Computed values

crystal, space group, method, result
Y3Pd12Sb, P4/mmm, r²SCAN, unscreened plasma energy of free electrons 3.09 eV; least unscreened plasma energy over polarisations 2.64 eV; lowest plasmon 9.56 eV; sunlight absorbed by an opaque piece 47 %; daylight through a 10 nm film 21 %; width of hyperbolic range 0.00 eV
CaAg₄Al₄, "I4/m, #87", r²SCAN, unscreened plasma energy of free electrons 3.73 eV; least unscreened plasma energy over polarisations 3.29 eV; lowest plasmon 10.70 eV; plasmonic quality −ε1/ε2 at 633 nm 0.09; sunlight absorbed by an opaque piece 39 %; daylight through a 10 nm film 18 %
Pt₂Cu₅Ge, "Pbam, #55", r²SCAN, unscreened plasma energy of free electrons 4.88 eV; least unscreened plasma energy over polarisations 4.48 eV; lowest plasmon 16.49 eV; plasmonic quality −ε1/ε2 at 633 nm 0.57; sunlight absorbed by an opaque piece 32 %; daylight through a 10 nm film 28 %
VCr3, Cmcm, r²SCAN, unscreened plasma energy of free electrons 4.53 eV; least unscreened plasma energy over polarisations 4.34 eV; lowest plasmon 10.07 eV; sunlight absorbed by an opaque piece 46 %; daylight through a 10 nm film 13 %; width of hyperbolic range 0.00 eV
CaLaPt, "P4/mmm, #123", r²SCAN, unscreened plasma energy of free electrons 3.67 eV; least unscreened plasma energy over polarisations 2.69 eV; lowest plasmon 10.93 eV; plasmonic quality −ε1/ε2 at 633 nm 0.57; sunlight absorbed by an opaque piece 43 %; daylight through a 10 nm film 42 %
HfAgAu2, Fm-3m, r²SCAN, unscreened plasma energy of free electrons 6.11 eV; lowest plasmon 12.14 eV; plasmonic quality −ε1/ε2 at 633 nm 1.3; sunlight absorbed by an opaque piece 32 %; daylight through a 10 nm film 50 %; mean interband ε2 from 800 to 2500 nm 37
Th₃PaSe₄, "I4/mmm, #139", r²SCAN+rVV10, unscreened plasma energy of free electrons 3.55 eV; least unscreened plasma energy over polarisations 3.37 eV; lowest plasmon 13.41 eV; plasmonic quality −ε1/ε2 at 633 nm 1.3; sunlight absorbed by an opaque piece 35 %; daylight through a 10 nm film 53 %
CaLa2Pd4Ga3, P-4m2, r²SCAN, unscreened plasma energy of free electrons 3.56 eV; least unscreened plasma energy over polarisations 2.30 eV; lowest plasmon 11.38 eV; plasmonic quality −ε1/ε2 at 633 nm 0.26; sunlight absorbed by an opaque piece 40 %; daylight through a 10 nm film 36 %
FeCo, "Imma, #74", r²SCAN, unscreened plasma energy of free electrons 7.26 eV; least unscreened plasma energy over polarisations 7.15 eV; lowest plasmon 8.82 eV; plasmonic quality −ε1/ε2 at 633 nm 0.04; sunlight absorbed by an opaque piece 36 %; daylight through a 10 nm film 27 %
Ti₂Co₃Si, "P6₃/mmc, #194", r²SCAN, unscreened plasma energy of free electrons 3.18 eV; least unscreened plasma energy over polarisations 2.77 eV; lowest plasmon 20.98 eV; sunlight absorbed by an opaque piece 38 %; daylight through a 10 nm film 16 %; width of hyperbolic range 0.00 eV
TiVGa₂, "P4/mmm, #123", r²SCAN, unscreened plasma energy of free electrons 3.70 eV; least unscreened plasma energy over polarisations 3.44 eV; lowest plasmon 15.89 eV; sunlight absorbed by an opaque piece 47 %; daylight through a 10 nm film 25 %; width of hyperbolic range 0.00 eV
La₂Pd₆Ge₃, "P-62m, #189", r²SCAN, unscreened plasma energy of free electrons 3.14 eV; lowest plasmon 12.13 eV; sunlight absorbed by an opaque piece 44 %; daylight through a 10 nm film 23 %; width of hyperbolic range 0.00 eV; mean interband ε2 from 800 to 2500 nm 33
Ca8Mg2Zn, C2/m, r²SCAN, unscreened plasma energy of free electrons 3.06 eV; least unscreened plasma energy over polarisations 2.95 eV; lowest plasmon 9.27 eV; plasmonic quality −ε1/ε2 at 633 nm 1.5; sunlight absorbed by an opaque piece 29 %; daylight through a 10 nm film 57 %
Ta₂MoPt, "P4/mmm, #123", r²SCAN, unscreened plasma energy of free electrons 5.25 eV; lowest plasmon 15.01 eV; sunlight absorbed by an opaque piece 39 %; daylight through a 10 nm film 11 %; width of hyperbolic range 0.00 eV; mean interband ε2 from 800 to 2500 nm 25
Fe2WAl, Fm-3m, r²SCAN, unscreened plasma energy of free electrons 4.08 eV; lowest plasmon 21.58 eV; sunlight absorbed by an opaque piece 44 %; daylight through a 10 nm film 19 %; mean interband ε2 from 800 to 2500 nm 29
PaCr₂B₆, "Immm, #71", r²SCAN, unscreened plasma energy of free electrons 3.62 eV; least unscreened plasma energy over polarisations 2.72 eV; lowest plasmon 21.19 eV; plasmonic quality −ε1/ε2 at 633 nm 0.02; sunlight absorbed by an opaque piece 42 %; daylight through a 10 nm film 24 %